{"formula": "hydrolytic Si–N scission by the acid H3O⁺(aq) in a Si(NH2)2F-NH2 cluster representing silicon nitride", "case": "3 further explicit waters, etchant at 1 mol/L, associative path", "xc": "PBE0-D3(BJ)/SMD//B3LYP-D4", "remark": "this method missed its lab check; the vibrations don't confirm a saddle", "Gibbs energy of the fourth transition state relative to the separated reactants (Si-O forms, 25 °C) [kJ/mol]": -38.1}
{"formula": "Si-N bond breaking by H2O (aqueous, Si3N4 cluster model Si(NH2)3-NHSiH3)", "case": "3 further explicit waters, in pure water, associative path", "xc": "PBE0-D3(BJ)/SMD//B3LYP-D4", "remark": "this method missed its lab check", "Gibbs energy of the fourth transition state relative to the separated reactants (Si-N breaks, 25 °C) [kJ/mol]": 21.0, "Gibbs energy of the product complex relative to the separated reactants (25 °C) [kJ/mol]": -43.3}
{"formula": "aqueous-phase reaction of HF2⁻ with the hydrogen-terminated Si9 cluster of Si(100) that cleaves the SiF-Si bond under the surface dimer", "case": "3 further explicit waters, etchant at 1 mol/L, associative path", "xc": "PBE0-D3(BJ)/SMD//B3LYP-D4", "remark": "this method missed its lab check; in ωB97M-V/SMD it lies below a neighboring minimum, so is no barrier from that side", "Gibbs energy of the fourth transition state relative to the separated reactants (2 H transfers, 25 °C) [kJ/mol]": 60.1}
{"formula": "HF/H3PO4-induced Si–O scission in SiF3-OSiH3 (a cluster mimicking SiO2) in aqueous medium", "case": "3 further explicit waters, etchant at 1 mol/L, its parts already together, associative path", "xc": "PBE0-D3(BJ)/SMD//B3LYP-D4", "remark": "this method missed its lab check", "Gibbs energy of the fourth transition state relative to the separated reactants (Si-O breaks and H transfer, 25 °C) [kJ/mol]": 35.4, "Gibbs energy of the product complex relative to the separated reactants (25 °C) [kJ/mol]": 17.3}
{"formula": "the aqueous cleavage of the Y-O bond of Y(OH)F(H2O)-OY(OH)2(H2O) (a cluster model of Y2O3) by H3PO4", "case": "3 further explicit waters, etchant at 1 mol/L, a path on which the metal first binds the new group", "xc": "PBE0-D3(BJ)/SMD//B3LYP-D4", "remark": "this method missed its lab check; the vibrations don't confirm a saddle; includes the metal's uptake of water; the metal may hold too few waters; forms with a further bridge, which can be much lower, were left out", "Gibbs energy of the fourth transition state relative to the separated reactants (Y-O breaks, 25 °C) [kJ/mol]": -121.0}
{"formula": "H2SO4-assisted hydrolysis of the Si–N bond in the silicon nitride cluster model Si(NHSiH3)2F-NHSiH3 in aqueous solution", "case": "3 further explicit waters, etchant at 1 mol/L, its parts already together, associative path", "xc": "ωB97M-V/C-PCM//B3LYP-D4", "remark": "this method missed its lab check", "Gibbs energy of the fourth transition state relative to the separated reactants (2 H transfers, 25 °C) [kJ/mol]": 47.4, "Gibbs energy of the fourth intermediate relative to the separated reactants (adduct, 25 °C) [kJ/mol]": 6.4, "Gibbs energy of the fifth intermediate relative to the separated reactants (adduct, 25 °C) [kJ/mol]": -5.4, "Gibbs energy of the fifth transition state relative to the separated reactants (Si-O breaks, 25 °C) [kJ/mol]": 32.0, "Gibbs energy of the sixth intermediate relative to the separated reactants (adduct, 25 °C) [kJ/mol]": 16.8, "Gibbs energy of the seventh intermediate relative to the separated reactants (adduct, 25 °C) [kJ/mol]": -11.7}
{"formula": "the aqueous cleavage of the Si-Si bond of SiH2(OH)-SiF3 (a cluster model of silicon) by F⁻", "case": "3 further explicit waters, etchant at 1 mol/L, associative path", "xc": "DLPNO-CCSD(T)/CBS//B3LYP-D4 plus ωB97M-V/SMD solvation", "remark": "this method missed its lab check", "Gibbs energy of the fourth transition state relative to the separated reactants (Si-O forms and H transfer, 25 °C) [kJ/mol]": 18.7, "Gibbs energy of the product complex relative to the separated reactants (25 °C) [kJ/mol]": -75.3}
{"formula": "Si–O bond cleavage in SiF3-OSiH3 (a cluster model of SiO2) by H2PO4⁻ in aqueous solution", "case": "3 further explicit waters, etchant at 1 mol/L, associative path", "xc": "ωB97M-V/SMD//B3LYP-D4", "remark": "this method missed its lab check; in ωB97M-V/SMD it lies below a neighboring minimum, so is no barrier from that side", "Gibbs energy of the fourth transition state relative to the separated reactants (H transfer, 25 °C) [kJ/mol]": -0.4}
{"formula": "H3PO4-assisted hydrolysis of the Si–N bond in the silicon nitride cluster model Si(NHSiH3)2F-NHSiH3 in aqueous solution", "case": "3 further explicit waters, etchant at 1 mol/L, associative path", "xc": "PBE0-D3(BJ)/SMD//B3LYP-D4", "remark": "this method missed its lab check", "Gibbs energy of the fourth transition state relative to the separated reactants (Si-O forms, 25 °C) [kJ/mol]": 33.8, "Gibbs energy of the fourth intermediate relative to the separated reactants (adduct, 25 °C) [kJ/mol]": 12.0, "Gibbs energy of the fifth transition state relative to the separated reactants (H transfer, 25 °C) [kJ/mol]": 9.9, "Gibbs energy of the fifth intermediate relative to the separated reactants (adduct, 25 °C) [kJ/mol]": 0.0, "Gibbs energy of the sixth transition state relative to the separated reactants (Si-O breaks and H transfer, 25 °C) [kJ/mol]": 39.8, "Gibbs energy of the sixth intermediate relative to the separated reactants (adduct, 25 °C) [kJ/mol]": 12.9}
{"formula": "aqueous reaction Si(NH2)2F-NHSiH3 + HF + H3O⁺ (Si–N cleavage, silicon nitride cluster model)", "case": "3 further explicit waters, etchant at 1 mol/L, its parts already together, associative path", "xc": "DLPNO-CCSD(T)/CBS//B3LYP-D4 plus ωB97M-V/SMD solvation", "remark": "this method missed its lab check", "Gibbs energy of the fourth transition state relative to the separated reactants (2 H transfers, 25 °C) [kJ/mol]": -89.3, "Gibbs energy of the fourth intermediate relative to the separated reactants (adduct, 25 °C) [kJ/mol]": -152.4, "Gibbs energy of the fifth transition state relative to the separated reactants (Si-N breaks, 25 °C) [kJ/mol]": -127.1, "Gibbs energy of the product complex relative to the separated reactants (25 °C) [kJ/mol]": -166.1}
{"formula": "the aqueous cleavage of the Si-O bond of SiF2-O in the ring SiF2O(SiH2O)3 (a cluster model of SiO2) by HF2⁻", "case": "3 further explicit waters, etchant at 1 mol/L, associative path", "xc": "ωB97M-V/SMD//B3LYP-D4", "remark": "this method missed its lab check", "Gibbs energy of the fourth transition state relative to the separated reactants (Si-O breaks, 25 °C) [kJ/mol]": -1.4, "Gibbs energy of the product complex relative to the separated reactants (25 °C) [kJ/mol]": -19.1}
{"formula": "Si–O bond cleavage in the silicon oxynitride cluster model Si(NH2)2(OH)-OSiH3 by H3PO4 in aqueous solution", "case": "3 further explicit waters, etchant at 1 mol/L, associative path", "xc": "ωB97M-V/SMD//B3LYP-D4", "remark": "this method missed its lab check; in ωB97M-V/SMD it lies below a neighboring minimum, so is no barrier from that side", "Gibbs energy of the fourth transition state relative to the separated reactants (2 H transfers, 25 °C) [kJ/mol]": -5.1}
{"formula": "the aqueous cleavage of the Ge-O bond of Ge(OH)F2-OGe(OH)3 (a cluster model of GeO2) by acid hydrolysis with H3O⁺", "case": "3 further explicit waters, etchant at 1 mol/L, associative path", "xc": "r²SCAN-D4/SMD//B3LYP-D4", "remark": "this method missed its lab check; probably too high, as the hydronium must stay beside the bond", "Gibbs energy of the fourth transition state relative to the separated reactants (Ge-O breaks and H transfer, 25 °C) [kJ/mol]": 37.3, "Gibbs energy of the product complex relative to the separated reactants (25 °C) [kJ/mol]": 20.5}
{"formula": "the aqueous cleavage of the Si-N bond of Si(NH2)2F-NHSiH3 (a cluster model of silicon nitride) by H3PO4 with H3O⁺", "case": "3 further explicit waters, etchant at 1 mol/L, its parts already together, associative path", "xc": "LC-ωPBE-D3(BJ)/SMD//B3LYP-D4", "remark": "this method missed its lab check", "Gibbs energy of the fourth transition state relative to the separated reactants (H transfer, 25 °C) [kJ/mol]": -97.0, "Gibbs energy of the fourth intermediate relative to the separated reactants (adduct, 25 °C) [kJ/mol]": -132.1, "Gibbs energy of the fifth intermediate relative to the separated reactants (adduct, 25 °C) [kJ/mol]": -145.0, "Gibbs energy of the sixth transition state relative to the separated reactants (Si-N breaks, 25 °C) [kJ/mol]": -94.5, "Gibbs energy of the product complex relative to the separated reactants (25 °C) [kJ/mol]": -138.6}
{"formula": "the aqueous oxidation of the Ga-As bond of GaCl2(H2O)-AsH2 (a cluster model of GaAs) by Br2", "case": "3 further explicit waters, etchant at 1 mol/L, multistep oxidation", "xc": "LC-ωPBE-D3(BJ)/SMD//B3LYP-D4", "remark": "this method missed its lab check; includes the metal's uptake of water; the metal may hold too few waters", "Gibbs energy of the fourth transition state relative to the separated reactants (Ga-Br forms and As-Br breaks, 25 °C) [kJ/mol]": -129.0, "Gibbs energy of the fourth intermediate relative to the separated reactants (with the bond whole and a new group other than water on the metal after the oxidant has split, 25 °C) [kJ/mol]": -135.0, "Gibbs energy of the fifth intermediate relative to the separated reactants (with the bond whole and a new group other than water on the metal after the oxidant has split, 25 °C) [kJ/mol]": -169.2, "Gibbs energy of the sixth transition state relative to the separated reactants (As-Br forms and H transfer, 25 °C) [kJ/mol]": -142.5, "Gibbs energy of the sixth intermediate relative to the separated reactants (with the bond whole and a new group other than water on the metal after the oxidant has split, 25 °C) [kJ/mol]": -169.6, "Gibbs energy of the seventh transition state relative to the separated reactants (Ga-As breaks, 25 °C) [kJ/mol]": -136.8}
{"formula": "hydrolysis of Si(OH)2F–OSiH3 (a cluster mimicking SiO2) at the Si–O bond promoted by H2SO4(aq)", "case": "3 further explicit waters, etchant at 1 mol/L, its parts already together, associative path", "xc": "ωB97M-V/SMD//B3LYP-D4", "remark": "this method missed its lab check", "Gibbs energy of the fourth transition state relative to the separated reactants (Si-O breaks, 25 °C) [kJ/mol]": 63.7, "Gibbs energy of the product complex relative to the separated reactants (25 °C) [kJ/mol]": 32.5}
{"formula": "breaking of the Si–O bond by aqueous HF plus H3O⁺ in a Si(NHSiH3)2(OH)-OSiH3 cluster representing silicon oxynitride", "case": "3 further explicit waters, etchant at 1 mol/L, its parts already together, associative path", "xc": "r²SCAN-D4/SMD//B3LYP-D4", "remark": "this method missed its lab check; in ωB97M-V/SMD it lies below a neighboring minimum, so is no barrier from that side", "Gibbs energy of the fourth transition state relative to the separated reactants (2 H transfers, 25 °C) [kJ/mol]": -6.8}
{"formula": "cleavage of the Ge–O bond by aqueous F⁻ in the GeF3-OGe(OH)3 cluster model of GeO2", "case": "3 further explicit waters, etchant at 1 mol/L, associative path", "xc": "r²SCAN-D4/SMD//B3LYP-D4", "remark": "this method missed its lab check", "Gibbs energy of the fourth transition state relative to the separated reactants (Ge-O breaks, 25 °C) [kJ/mol]": -62.6, "Gibbs energy of the product complex relative to the separated reactants (25 °C) [kJ/mol]": -91.6}
{"formula": "Ge–Ge bond scission in the Ge model cluster GeH(OH)2–GeH3 by F⁻(aq)", "case": "3 further explicit waters, etchant at 1 mol/L, associative path", "xc": "ωB97M-V/SMD//B3LYP-D4", "remark": "this method missed its lab check", "Gibbs energy of the fourth transition state relative to the separated reactants (H transfer, 25 °C) [kJ/mol]": 114.5, "Gibbs energy of the product complex relative to the separated reactants (25 °C) [kJ/mol]": 22.4}
{"formula": "the aqueous cleavage of the Zr-O bond of Zr(OH)3-OZr(OH)3 (a cluster model of ZrO2) by HO2⁻ (keeping its O-O bond)", "case": "3 further explicit waters, etchant at 1 mol/L, a path on which the metal first binds the new group", "xc": "r²SCAN-D4/SMD//B3LYP-D4", "remark": "this method missed its lab check; includes the metal's uptake of water; the metal may hold too few waters; forms with a further bridge, which can be much lower, were left out", "Gibbs energy of the fourth transition state relative to the separated reactants (2 H transfers, 25 °C) [kJ/mol]": -105.4, "Gibbs energy of the fourth intermediate relative to the separated reactants (with the bond whole and a new group other than water on the metal, 25 °C) [kJ/mol]": -133.7, "Gibbs energy of the fifth transition state relative to the separated reactants (Zr-O breaks, 25 °C) [kJ/mol]": -87.8, "Gibbs energy of the product complex relative to the separated reactants (25 °C) [kJ/mol]": -91.7}